Computed values

Hf2MnCo3 in R-3m by OFR2 => magnetic moment per atom 0.58 μB per atom
Na6PO5Br in F-43m by DD-RSH-CAM => calculated E_gap 6.26 eV
ScTe2 in Immm, uniaxially strained by +1.5% along [010] by SevenNet-l3i5 (machine-learned potential) => V/N 28.3 Å3/atom
Al2SbBi in R-3m by DFT-PBEsol => V/N 24.2 Å3/atom